{"compound": "body-centered tetragonal elemental tin(100)", "space_group": "I4/mmm", "system": "film 10.9 angstroms in thickness", "method": "DFT-PBE", "work function [eV]": 4.01, "observed": "Sn (I41/amd): work function = 4.4 eV ((100) face)"}